In2Sb4Se4Te5 (#8), free-standing 2D crystal, 1-layer slab by rVV10 → cleavage energy Ecl 0.41 J m-2
In4Se3S (#6), free-standing 2D crystal, layer count 2 by r2SCAN+D3(BJ) → cleavage energy Ecl 0.27 J m-2
RhTeBr (#11), free-standing 2D crystal, layer count 4 by r2SCAN+D3(BJ) → cleavage energy Ecl 0.36 J m-2
Sb2STe2 (#6), free-standing 2D crystal, layer count 2 by rVV10 → cleavage energy Ecl 0.43 J m-2
InSeF (#12), free-standing 2D crystal, 1-layer slab by HSE06+D3 → cleavage energy Ecl 0.18 J m-2
Nb2W2O11 (#166), free-standing 2D crystal, 1-layer slab by HSE06+D3 → cleavage energy Ecl 0.46 J m-2
vanadium(III) chloride (#148), free-standing 2D crystal, layer count 2 by rev-vdW-DF2 → cleavage energy Ecl 0.24 J m-2
Hf3S2SeTe3 (R3), sheet, 4 layers by r2SCAN+D3(BJ) → cleavage energy Ecl 0.35 J m-2
tritin tetroxide (#14), free-standing 2D crystal, 1-layer slab by HSE06+D3 → cleavage energy Ecl 0.29 J m-2
Sb3AsS6 (Pmc21), sheet, 1 layer by SevenNet-l3i5+D3(BJ) (machine-learned potential) → cleavage energy Ecl 0.57 J m-2
TaW2S6 (#8), free-standing 2D crystal, layer count 2 by r2SCAN+D3(BJ) → cleavage energy Ecl 0.51 J m-2
TeSe2 (#5), free-standing 2D crystal, layer count 3 by HSE06+D3 → cleavage energy Ecl 0.25 J m-2
Re2SSeTe2 (P-1), sheet, 1 layer by r2SCAN+D3(BJ) → cleavage energy Ecl 0.42 J m-2
ScHfTe4 (#10), free-standing 2D crystal, 1-layer slab by rVV10 → cleavage energy Ecl 0.46 J m-2
ZrTeS4 (#12), free-standing 2D crystal, layer count 5 by r2SCAN+D3(BJ) → cleavage energy Ecl 0.33 J m-2
SbS2 (#12), free-standing 2D crystal, layer count 2 by MACE-MPA-0+D3(BJ) (machine-learned potential) → cleavage energy Ecl 0.56 J m-2
SnGeSSe3 (#8), free-standing 2D crystal, layer count 2 by rVV10 → cleavage energy Ecl 0.42 J m-2
Bi2In2Sb2Te9 (#8), free-standing 2D crystal, 1-layer slab by r2SCAN+D3(BJ) → cleavage energy Ecl 0.32 J m-2
Bi3Sb3S2Te7 (#1), free-standing 2D crystal, layer count 2 by r2SCAN+D3(BJ) → cleavage energy Ecl 0.31 J m-2
HfZrS2Te2 (P2/m), sheet, 1 layer by r2SCAN+D3(BJ) → cleavage energy Ecl 0.34 J m-2
Sn4SSe7 (#8), free-standing 2D crystal, 1-layer slab by rVV10 → cleavage energy Ecl 0.39 J m-2
Zr2Sn3S7Se3 (#8), free-standing 2D crystal, layer count 2 by rVV10 → cleavage energy Ecl 0.38 J m-2
HgTeSe2 (#12), free-standing 2D crystal, layer count 2 by rVV10 → cleavage energy Ecl 0.59 J m-2
PdN2O6 (P21/c), sheet, 2 layers by r2SCAN+rVV10 → cleavage energy Ecl 0.39 J m-2
SbSe2 (#164), free-standing 2D crystal, layer count 3 by r2SCAN+rVV10 → cleavage energy Ecl 0.33 J m-2
HfMoSn3Se10 (#8), free-standing 2D crystal, 1-layer slab by r2SCAN+rVV10 → cleavage energy Ecl 0.30 J m-2
GeSeTe (Pmm2), sheet, 3 layers by r2SCAN+D3(BJ) → cleavage energy Ecl 0.37 J m-2
3R-tungsten disulfide, free-standing 2D crystal, layer count 3 by rev-vdW-DF2 → cleavage energy Ecl 0.40 J m-2
RuS (P4/nmm), sheet, 1 layer by vdW-DF2 → cleavage energy Ecl 0.31 J m-2
Ag2TeCl6 (#148), free-standing 2D crystal, layer count 2 by PET-MAD-S 1.6+D3(BJ) (machine-learned potential) → cleavage energy Ecl 0.19 J m-2
Al2S2Se (#12), free-standing 2D crystal, layer count 4 by r2SCAN+D3(BJ) → cleavage energy Ecl 0.29 J m-2
ScInTe3 (#36), free-standing 2D crystal, layer count 2 by r2SCAN+rVV10 → cleavage energy Ecl 0.27 J m-2